First-principles data

Formula; Symmetry; Method; Calculated minimum vertical gap between the valence and conduction bands [eV]; Calculated E_g^SOC [eV]
Si5O4Se6; P42/m, #84; hybrid DFT (HSE06); 3.86; 3.85